Calculated properties

AuCa2Mg (P4/mmm) by DFT-HSE06 → volume 27 Å³/atom
BiSeCl (P63mc) by HSE06+D3(BJ) → calculated band gap 1.9 eV
AuN2Ti3 (P63/mmc) by DFT-r2SCAN → density of states within about 0.4 eV of the Fermi level 0.550 states/eV per atom
Hf2CP (P63/mmc) by DFT-PBEsol → density of states within about 0.2 eV of the Fermi level 0.418 states/eV per atom, shear modulus (Hill average) 132.1 GPa, Young's modulus (Hill average) 323.2 GPa, elastic constant C11 324.2 GPa, elastic constant C12 99.04 GPa, elastic constant C13 134.3 GPa